Calculated properties

A surface Hf atom (bonded to 6 O, and to O of the adsorbate; 1.1 Å below the adsorbate-free surface's top heavy atom) beside intact adsorbed MeOH on hydroxylated monoclinic HfO2(001) surface (7.6 bridging OH/nm²) (adsorption density 0.95 nm⁻²) was studied in HSE06 ΔSCF on r2SCAN+rVV10 geometries (remark: its lab check passed, but had no case like this; less sure for a transition metal in a compound), where its XPS chemical shift of Hf 4f7/2 from the substrate component equals 0.07 eV.